Calculated properties

monoclinic BaSbAs (P21/m)
functional: PBEsol
remark: doubtful
DOS near EF (about ±0.2 eV): 0.320 states/eV per atom

MoCu4 (I4/m)
functional: PBEsol
DOS near EF (about ±0.2 eV): 0.886 states/eV per atom
directionally averaged bare plasma frequency: 3.154 eV
bare in-plane plasma frequency ωp,ab: 3.036 eV
free-carrier plasma energy in the c direction: 3.379 eV
⟨ρλ⟩ (orientational average): 11.86 10⁻¹⁶ Ω m²
ρ0λ within the basal plane: 12.40 10⁻¹⁶ Ω m²

TaIrGe (P-6m2), on the lattice of HfIrGe
functional: HSE06
DOS near EF (about ±0.2 eV): 0.158 states/eV per atom
average band velocity magnitude at EF: 4.519 10⁵ m/s

BaCuSiGe2 (I4mm)
functional: LAK
DOS near EF (about ±0.2 eV): 0.176 states/eV per atom

hexagonal AlInSc4 (P-6m2), [0001]–[1-100] shear strain: +3%
functional: LDA (VWN)
DOS near EF (about ±0.2 eV): 1.426 states/eV per atom

hexagonal SnPtZr (P-62m)
functional: r2SCAN
remark: doubtful: the average over energy may be far from the value at the Fermi level itself, and can even change the other way
DOS near EF (about ±0.2 eV): 0.532 states/eV per atom

monoclinic Al4GaInPd4 (C2/m), ε_[001] = -2%, uniaxial
functional: r2SCAN
DOS near EF (about ±0.2 eV): 0.237 states/eV per atom
elastic strain energy: 3.178 meV atom⁻¹
σ_uniaxial (tensile > 0): -3.118 GPa

Ti2Ni3 (C2/m), on the lattice of Ti2Pt3
functional: HSE06
DOS near EF (about ±0.2 eV): 0.597 states/eV per atom

cubic Al4NbZr (F-43m), under biaxial strain of -0.5% in the (001) plane
functional: PBEsol
DOS near EF (about ±0.2 eV): 0.379 states/eV per atom
elastic strain energy: 0.788 meV atom⁻¹
average in-plane stress (σxx + σyy)/2 (tensile > 0): -1.556 GPa

orthorhombic CuCa2O3 (Immm), under biaxial strain of -1% in the (100) plane
functional: HSE06
DOS near EF (about ±0.2 eV): 0.085 states/eV per atom
elastic strain energy: 2.974 meV atom⁻¹
average in-plane stress (σxx + σyy)/2 (tensile > 0): -3.883 GPa

TiIrRhPt (Pmmm), -1.5% uniaxial strain along [100]
functional: SCAN
DOS near EF (about ±0.2 eV): 0.369 states/eV per atom
average band velocity magnitude at EF: 6.029 10⁵ m/s

tetragonal PbLiCa (I4/mmm)
functional: OFR2
DOS near EF (about ±0.2 eV): 0.634 states/eV per atom